Simulation summary

According to DFT (r2SCAN), Hf2CoOs in Fm-3m has a mean atomic volume of 16.6 Å³ per atom. At the PBE0 level, BaSrZn₄P₄ in P4/mmm shows a mean atomic volume of 20.8 Å³ per atom. According to hybrid DFT (HSE06), TlBa₂FeO₅ in P4/mmm has a Heyd–Scuseria–Ernzerhof (HSE06) energy gap E_g of 1.42 eV. At the r2SCAN+rVV10 level, WTe in P63/m shows a magnetic moment per atom of 0.00 μB/atom. At the r2SCAN+U level, RbCoO₂ in P4₂/m shows a mean atomic volume of 17.4 Å³ per atom. According to r2SCAN+rVV10, SnBr₂ in Pnnm has a calculated min. direct gap of 1.95 eV. As measured, SnBr2 (Pnma) has a band gap of 3.4 eV. At the DFT (r2SCAN) level, LuRuGe in P-62m shows a magnetic moment per atom of 0.00 μB/atom. At the DFT (r2SCAN) level, TiFeCo₂Al₂ in Imm2 shows a ΔH_f of -0.47 eV per atom.